ensemble Monte Carlo (on r2SCAN's valleys corrected by HSE06) predicts that 4H-SiC (space group P63mc) (bands: hse06, direction: fastest, kelvin: 300, field: 100, length: 50) has an electron mobility parallel to the electric field (Monte Carlo) of 1300 cm²/Vs.